Q: What does RPBE give for an O vacancy near the interface of monoclinic HfO2(001) on amorphous SiO2 (1.5 Å into the monoclinic HfO2 from interface 1, total charge 0, reaction: the O vacancy + H2 → 2 H on its cations) (remark: one path at one site in one model; the H2 is bound to the site; the start was held apart, and is no minimum; a doubtful saddle; no saddle lies above both ends; not checked against measurements)?
A: The energy barrier from the initial state to the transition state is 0.00 eV.

Task: estimate the HSE06 + Boltzmann transport with a constant mean free path result for MgIr3Si7 (R-3c) (r2SCAN structure) (remark: the same calculation in r2SCAN missed its lab check).
Answer: weak-field ordinary Hall coefficient at 295 K with the magnetic field along the a axis 6.36 ×10⁻¹⁰ m³/C, ordinary weak-field Hall coefficient at 295 K with the field along the c axis (negative for electron-like carriers) 9.45 ×10⁻¹⁰ m³/C and orientationally averaged weak-field ordinary Hall coefficient at 295 K 7.39 ×10⁻¹⁰ m³/C

Q: What does PBEsol give for the perovskite phase of KNbO3 ((001) film at +2% biaxial strain, space group Amm2) (remark: not checked against measurements)?
A: The lowest zone-centre optical mode frequency (20-atom cell, LO–TO splitting neglected) is 94 cm⁻¹ and the Gamma-point frequency of the top optical branch (20-atom cell, nonanalytic term omitted) is 877 cm⁻¹.

Task: estimate the r2SCAN result for C54 TiSi2(001) with one surface Si vacancy per cell (157 Å² surface cell, with a the shortest axis and c the longest) (remark: not checked against measurements; the bare face reconstructs in this cell; includes a change of the whole surface's reconstruction).
Answer: fraction of reflected electrons with conserved in-plane wavevector 0.62 and fraction of electron reflection that is interband 0.35

Task: estimate the PBEsol result for Pca2_1 HfO2:(Gd,Sc) with 6.25% Gd and 6.25% Sc on the cation sublattice and 3.12% charge-compensating V_O on the O sublattice (all stresses relaxed to zero, one SQS model Hf28Gd2Sc2O62, homogeneous (not domain-wall) switching with polar and spacer layers swapped) (remark: not checked against measurements).
Answer: activation barrier for ferroelectric switching 43.1 meV per formula unit, total energy change on polarization reversal with the dopant configuration frozen 17.2 meV per formula unit and spontaneous polarisation along c, taken as half the switched charge 45.1 μC/cm2

Q: What does a collision-limit estimate on ωB97M-V//PBE0-D3(BJ) give for the gas-phase reaction InCl3(OH2) → InCl3 + H2O (remark: not checked against measurements)?
A: The common logarithm of an upper bound on the high-pressure-limit rate constant in s⁻¹ at 200 °C is 7.6, the common logarithm of an upper bound on the high-pressure-limit rate constant in s⁻¹ at 300 °C is 9.1 and the common logarithm of an upper bound on the high-pressure-limit rate constant in s⁻¹ at 400 °C is 10.2.

Task: estimate the r2SCAN+rVV10//rev-vdW-DF2 result for C2H5(a) → CH3CH(a) + H(a) on the Rh(111) facet (remark: the same calculation in rev-vdW-DF2 missed its lab check; the slab's lower magnetic state isn't used).
Answer: E_a from the adsorbed reactant 0.25 eV

Task: estimate the r2SCAN+rVV10 result for the reaction Zr* + 4 F* + H2(g) → Zr vacancy + ZrHF3(g) + HF(g) at a top Zr atom (originally bonded to 6 F) on β-ZrF4(100) (1.54 nm² cell) (remark: this method missed its lab check on which materials etch).
Answer: overall energy of reaction per atom etched 5.70 eV

Q: What does rev-vdW-DF2 give for O2 on the Si-terminated (110) surface of Mo3Si?
A: The ΔZPE of adsorption is 0.04 eV, the q_Bader(ads) is -1.30 e, the Δφ on adsorption at 1.35 nm² per adsorbate is 0.42 eV and the largest harmonic frequency of the adsorbed species is 607 cm⁻¹.

Task: estimate the ωB97M-V/SMD//B3LYP-D4 result for the first activated complex in the rupture of the Si-O bond of the SiO2 model cluster SiF3-OSi(OSiH3)3 by H2O in aqueous medium (3 further explicit waters, in pure water, associative path; at this point: Si-O forms).
Answer: Si–O(leaving group) Wiberg bond index 0.75, partial charge on the central Si from IAO population analysis 2.08 e, IAO atomic charge on the departing O atom -1.01 e and Si-O Wiberg bond order (forming bond) 0.21

Q: What does RPBE//rev-vdW-DF2 give for HCOO on Mo(110) (A = 1.12 nm²)?
A: The Ē_f per adsorbate (θ = 0.9 nm⁻², zero of energy: H2O(g), CH4(g), H2(g)) is 0.98 eV, the Ē_f per adsorbate (θ = 2.7 nm⁻², zero of energy: H2O(g), CH4(g), H2(g)) is 0.95 eV, the Ē_f per adsorbate (θ = 3.6 nm⁻², zero of energy: H2O(g), CH4(g), H2(g)) is 0.94 eV, the Ē_f per adsorbate (θ = 7.1 nm⁻², zero of energy: H2O(g), CH4(g), H2(g)) is 0.95 eV, the Ē_f per adsorbate (θ = 8.0 nm⁻², zero of energy: H2O(g), CH4(g), H2(g)) is 1.29 eV and the Ē_f per adsorbate (θ = 10.7 nm⁻², zero of energy: H2O(g), CH4(g), H2(g)) is 2.14 eV.

Task: estimate the transition-state theory on rev-vdW-DF2//r2SCAN+rVV10 result for the reaction O-[C6H15Si]* + HfCp(NMe2)3 → O-Hf(C5H5)(NMe2)2* + [C6H15Si]NMe2 (HfCp(NMe2)3 = (cyclopentadienyl)tris(dimethylamido)hafnium) at a full inhibitor layer of butyl(dimethylamino)dimethylsilane (bound by SiMe2(nBu)(NMe2) + H* → SiC6H15* + C2H7N; 2.1 per nm²), less one molecule per cell, on amorphous SiO2 with 4.1 OH/nm² (10 Pa gas pressure, 1.45 nm² cell) (remark: not checked against measurements; from a constrained structure, not a true saddle; one patch of a glass that a learned potential made; the slab has a lower form; with estimated vibrations).
Answer: log10[k(250 °C)/s⁻¹] for the adsorbed precursor state reacting -6.8